Mn5Tl2Al (I4/mmm, #139) / DFT-PBEsol (remark: not the ground state) / wavenumber of the lowest-lying optical phonon at the Brillouin zone centre (negative if imaginary) 62.97 cm⁻¹
Ti3Mo4 (I4/mmm, #139) / MACE-MPA-0 (machine-learned potential) / wavenumber of the lowest-lying optical phonon at the Brillouin zone centre (negative if imaginary) 61.92 cm⁻¹
ordered Zr0.5Ti1.5BiP (P3m1, #156) / PET-MAD-S 1.6 (machine-learned potential) / wavenumber of the lowest-lying optical phonon at the Brillouin zone centre (negative if imaginary) 73.01 cm⁻¹
Nb7W6O30 (P3, #143) / DFT-PBEsol / wavenumber of the lowest-lying optical phonon at the Brillouin zone centre (negative if imaginary) -141.1 cm⁻¹